Computed values

crystal, symmetry, system, method, remark, result
rhombohedral ordered GaSe0.5S0.5, No. 160, -, rev-vdW-DF2, -, orientationally averaged effective hole mass (harmonic average) 0.298 m_0
pseudobrookite-type MgTi2O5, -, -0.8% isotropic strain within the (010) plane, r²SCAN, -, orientationally averaged effective hole mass (harmonic average) 1.049 m_0; strain-induced change in total energy 1.585 meV per atom; average in-plane stress (tensile positive) -2.524 GPa
SrAl2S4, I422, -, GGA-PBEsol, doubtful, orientationally averaged effective hole mass (harmonic average) 1.334 m_0
trigonal CdZrN2, No. 156, lattice parameters set to ZnZrN2 values, BLYP, -, orientationally averaged effective hole mass (harmonic average) 0.473 m_0
In2Se5, Cc, "-3% uniaxial strain along [100], other dimensions held", HLE16, -, orientationally averaged effective hole mass (harmonic average) 1.805 m_0
orthorhombic SnPbTi2O6, No. 38, -, r²SCAN, -, orientationally averaged effective hole mass (harmonic average) 0.508 m_0
orthorhombic SeO3, No. 63, at p = 1 GPa, OFR2, doubtful, orientationally averaged effective hole mass (harmonic average) 3.269 m_0
Al4ZrGeO10, Amm2, -, AM05, doubtful, orientationally averaged effective hole mass (harmonic average) 1.364 m_0
monoclinic Ga2F3, No. 12, -, MS2, doubtful, orientationally averaged effective hole mass (harmonic average) 1.704 m_0
tetragonal SrPbW2O8, No. 82, -, GAM, -, orientationally averaged effective hole mass (harmonic average) 3.697 m_0
orpiment (As2S3), -, -3.6% uniaxial strain parallel to [001], rev-vdW-DF2, -, orientationally averaged effective hole mass (harmonic average) 0.824 m_0; strain-induced change in total energy 8.526 meV per atom; uniaxial normal stress (compression negative) -3.204 GPa
tetragonal PbGeSi4N8, No. 82, shear strain of +1.5% between the [100] and [001] directions, mBJ, doubtful, orientationally averaged effective hole mass (harmonic average) 1.652 m_0